compound, symmetry, functional, volume [Å³ per atom]
Mg3PtGa3Ge2, P-62m, r2SCAN+D3(BJ), 17.3
Y2BiCu3O6, C2/m, PBEsol, 15.6
Cu2CdGeSe2Te2, P1, HSE06, 26.0
Pd5Se, P-1, HSE06, 15.3
W4Mo3, C2/m, EAM (force field), 15.9
CaCu3Si4O12, Im-3, HSE06, 8.3
TaW, R3, SG4, 17.0
In5GaSe3S3, Cm, HSE06+D3, 27.7
Lu3ScH4O4Se4, Cm, PBEsol, 15.1
HfZr2TiN4, P4mm, PBEsol, 11.2
Cu4Pd2Co8NiPt, I4/mmm, r²SCAN, 12.0
KRhS2, C2/m, PET-OMat-S (machine-learned potential), 20.6